Calculated properties

When the (010) surface of monoclinic Sn5BiSe6 (C2/m) (6.2 Å thick film) is calculated with HSE12, the computed Eg is 0.00 eV.
We ran HISS on rhombohedral SrTiF6 (strontium hexafluorotitanate) (R-3m) and found that its computed Eg is 7.71 eV.